Slip by 1/2[1-10] on (111) in BN (space group F-43m) (in the shuffle set, with 2×10²⁰ free holes per cm³) was studied in HSE06 on r²SCAN geometries (remark: not checked against measurements), where its unstable stacking fault energy (also relaxed sideways) equals 7210 mJ/m².
An In atom (neighbours O at 2.08, 2.10, 2.14, 2.19 and 2.20 Å; nearest metal In at 3.13 Å; 2.27 Å from the defect) at an O vacancy (charge +1; the missing O was bonded to 2 In and 1 Zn; nearest metals In at 2.1 Å, In at 2.3 Å, Zn at 2.3 Å, In at 3.0 Å and In at 3.2 Å) in amorphous phase of In-Ga-Zn-O with 2:1:3 cation stoichiometry was studied in LAK on r²SCAN geometries (remark: not checked against measurements; a learned potential made the glass; the isotropic part lacks core polarization; this form is never the stable one in HSE06), where its isotropic ¹¹⁵In hyperfine coupling equals 21.8 MHz, its principal ¹¹⁵In hyperfine value (smallest in size) equals 13.1 MHz, its principal ¹¹⁵In hyperfine value (middle in size) equals 14.6 MHz and its principal ¹¹⁵In hyperfine value (largest in size) equals 37.8 MHz.
B-doped wurtzite GaN with B on 8.33% of cation sites ((0001) layer biaxially strained by +1%, one Ga₄₄B₄N₄₈ quasirandom cell, no configurational averaging) was studied in r²SCAN+rVV10, where its volume per cation site equals 21.86 Å³, its c/a ratio equals 1.606, its mean internal parameter u equals 0.3792 and its mean in-plane stress (positive if tensile) equals 4.5 GPa.
Within B2GP-PLYP-D3(BJ)//ωB97X-D3(BJ), the gas-phase ion-pair formation e⁻ + CuI → Cu⁺ + I⁻ + e⁻ (remark: not checked against measurements) is found to have a thermochemical threshold energy at 0 K of 7.67 eV.
Within r²SCAN+rVV10, the reaction [CH3O3S]* + Mo(CO)6 → [CH3O3S]Mo(CO)5* + CO at a full inhibitor layer of methanesulfonic acid (bound by MeSO3H → CH3SO3* + ½ H2; 6.1 per nm²) on bare W(110) (1.48 nm² cell) (remark: not checked against measurements) is found to have a transition-state energy (relative to the separated reactants) of 0.88 eV, an activation barrier (from the adsorbed state) of 1.25 eV, a reaction energy (from the separated reactants to the adsorbed products) of 0.44 eV and a reaction energy (from the separated reactants to the separated products) of 0.62 eV.
The reaction O-H* + RuO4 → O-RuO3(OH)* on hydroxylated (0001) face of hexagonal wurtzite ZnO with OH in bridging positions at 5.6 groups per nm² (surface cell area 1.08 nm²) was studied in HSE06-D3(BJ)//r²SCAN+rVV10 (remark: r2SCAN+rVV10 missed its lab check on barriers; a higher saddle may lie on the way; its electronic state is in doubt; the path was followed in a higher electronic state; the polar slab has an unscreened field), where its transition-state energy (relative to the separated reactants) equals -0.47 eV.
Within HSE06 (partly with r²SCAN force constants) + T-matrix and Boltzmann transport, In-site Sc in bixbyite In₂O₃ (space group Ia3̄, cubic) (indium site of C2 point symmetry, uncharged, [defect] = 1 × 10²⁶ m⁻³) (remark: the same calculation in r2SCAN missed its lab check) is found to have a lattice thermal conductivity at 300 K (with only the defect's mass change) of 12.4 W/(m K) and a lattice thermal conductivity at 300 K (with only the defect's force-constant change) of 12.7 W/(m K).
Within ωB97M-V//ωB97X-D3(BJ), the gas-phase dissociation CF3O → CF3 + O (parent molecule: trifluoromethoxy radical) (remark: not checked against measurements) is found to have a bond dissociation energy at 0 K of 4.29 eV.